tetragonal YAlO2S (P4mm) by MACE-MPA-0 (machine-learned potential) => lowest optical phonon at the zone centre (negative if imaginary) 210.0 cm⁻¹
orthorhombic Mg3CaO4 (Pmmm) by SCAN0 => computed smallest direct gap 6.963 eV
orthorhombic BeZnS2 (Pmc21) by HSE06 hybrid DFT => formation energy -1.0 eV/atom
tetragonal Sr3CaH8 (I4/mmm) by SevenNet-0 (machine-learned potential) => volume 16 Å³/atom